Simulation summary

crystal  space group  system  method  D(E) averaged from about 0.4 eV below to about 0.4 eV above E$_F$ [states/eV per atom]
rhombohedral La$_8$P$_3$NS$_3$  No. 166  As substitutional on P (As$_{P}$), 1/6 substitution  DFT (PBEsol)  0.615
rhombohedral TaCa$_3$O$_6$  No. 148  -  v2-sregTM  0.964